DFT results

According to r2SCAN+rVV10, Ge2TeSe in P4/mmm (-0.5% uniaxial strain along [110]) has a strain energy per atom of 0.381 meV/atom and a uniaxial normal stress (compression negative) of -0.897 GPa.
According to GGA-PBEsol, molybdenum sesquisulfide (Mo2S3) in P21/m, monoclinic (+0.75% isotropic strain within the (001) plane) has a strain energy per atom of 0.956 meV/atom and a ⟨σ∥⟩ (tension positive) of 1.505 GPa.
At the SOGGA level, Hg3Zn5S5Se3 in P3m1, trigonal (+1% isotropic strain within the (0001) plane) shows a strain energy per atom of 1.324 meV/atom and a ⟨σ∥⟩ (tension positive) of 1.042 GPa.
According to r2SCAN+SOC, chalcopyrite-type zinc tin antimonide (uniaxially strained by -1.5% along [100]) has a strain energy per atom of 1.022 meV/atom and a uniaxial normal stress (compression negative) of -0.689 GPa.
According to SOGGA, the mercury zinc selenide Hg3ZnSe4 in Amm2, orthorhombic (+1% isotropic strain within the (100) plane) has a strain energy per atom of 1.334 meV/atom and a ⟨σ∥⟩ (tension positive) of 0.830 GPa.
At the GGA-PBEsol level, Si3Ge7 in I-4m2, tetragonal (uniaxially strained by +0.8% along [100]) shows a strain energy per atom of 0.536 meV/atom and a uniaxial normal stress (compression negative) of 1.072 GPa.
According to PET-MAD-S 1.6 (machine-learned potential), Pt5LiAg2 in I4/mmm (+1.5% biaxial strain in the (001) plane) has a strain energy per atom of 3.672 meV/atom and a ⟨σ∥⟩ (tension positive) of 2.373 GPa.
According to r²SCAN, intermetallic Sr2NiAuAl4 in Amm2, orthorhombic (-3% equibiaxial strain in (001), other strain components zero) (remark: doubtful) has a strain energy per atom of 22.88 meV/atom.
According to MACE-MPA-0 (machine-learned potential), the yttrium scandium nitride YSc4N5 in R-3m, rhombohedral (+2% strain along [1-100], no Poisson relaxation) has a strain energy per atom of 5.681 meV/atom and a uniaxial normal stress (compression negative) of 7.431 GPa.
At the r²SCAN level, Al7P2As3Bi2 in R3m, rhombohedral (+1.6% isotropic strain within the (0001) plane) shows a strain energy per atom of 5.459 meV/atom and a ⟨σ∥⟩ (tension positive) of 2.229 GPa.
At the MACE-MPA-0 (machine-learned potential) level, the lithium manganese oxide Li7Mn5O12 in P2/m, monoclinic (-3% isotropic strain within the (100) plane) shows a strain energy per atom of 16.78 meV/atom and a ⟨σ∥⟩ (tension positive) of -10.13 GPa.
According to GGA-PBEsol, the rubidium potassium copper antimonide Rb3KCu2Sb2 in Pm, monoclinic (uniaxially strained by -2.4% along [100]) has a strain energy per atom of 0.723 meV/atom and a uniaxial normal stress (compression negative) of -0.260 GPa.
According to SevenNet-l3i5 (machine-learned potential), intermetallic Pd2Pt6In in Imm2, orthorhombic (+2.25% isotropic strain within the (100) plane) has a strain energy per atom of 7.107 meV/atom and a ⟨σ∥⟩ (tension positive) of 2.957 GPa.
At the PET-OMat-S (machine-learned potential) level, the scandium copper oxide Sc3CuO in Cmcm, orthorhombic (uniaxially strained by +1% along [100]) shows a strain energy per atom of 0.584 meV/atom and a uniaxial normal stress (compression negative) of 1.103 GPa.
At the EAM (force field) level, TaW5Mo in Fmm2 (-4.5% biaxial strain in the (001) plane, other dimensions held) shows a strain energy per atom of 154.2 meV/atom and a ⟨σ∥⟩ (tension positive) of -37.89 GPa.
At the MEAM (force field) level, intermetallic Mn4Ni5 in I4/mmm, tetragonal (+3% equibiaxial strain in (001), other strain components zero) (remark: not the ground state) shows a strain energy per atom of 21.14 meV/atom and a ⟨σ∥⟩ (tension positive) of 9.004 GPa.
At the MACE-MPA-0 (machine-learned potential) level, the barium gold nitride Ba2AuN in Cmcm, orthorhombic (-2% isotropic strain within the (001) plane) shows a strain energy per atom of 5.015 meV/atom and a ⟨σ∥⟩ (tension positive) of -1.448 GPa.
At the PET-MAD-S 1.6 (machine-learned potential) level, the strontium zirconium oxide Sr4Zr3O10 in I4/mmm, tetragonal (uniaxially strained by +1% along [110]) shows a strain energy per atom of 0.924 meV/atom and a uniaxial normal stress (compression negative) of 1.958 GPa.
At the MACE-MPA-0 (machine-learned potential) level, the strontium bismuth oxide Sr3BiO6 in R-3, rhombohedral (+1% strain along [0001], no Poisson relaxation) shows a strain energy per atom of 0.533 meV/atom and a uniaxial normal stress (compression negative) of 1.001 GPa.
At the r²SCAN level, barium cuprate (BaCuO2) in Cmmm, orthorhombic (uniaxially strained by -0.8% along [010]) shows a strain energy per atom of 0.703 meV/atom and a uniaxial normal stress (compression negative) of -1.847 GPa.
According to PET-OMAD-S (machine-learned potential), NbWC2 in Pmm2 (+2% uniaxial strain along [100]) has a strain energy per atom of 7.804 meV/atom and a uniaxial normal stress (compression negative) of 11.56 GPa.
According to AM05, hafnium silicate (HfSiO4) in F-43m, cubic (uniaxially strained by -1.2% along [110]) has a strain energy per atom of 0.675 meV/atom and a uniaxial normal stress (compression negative) of -0.779 GPa.
At the r²SCAN level, Mg4La4N4SO3 in Cm (+3% biaxial strain in the (001) plane) shows a strain energy per atom of 8.911 meV/atom and a ⟨σ∥⟩ (tension positive) of 2.789 GPa.
At the r²SCAN level, the hafnium tin oxide HfSnO4 in Pmn21, orthorhombic (uniaxially strained by +2% along [001]) shows a strain energy per atom of 1.992 meV/atom and a uniaxial normal stress (compression negative) of 2.765 GPa.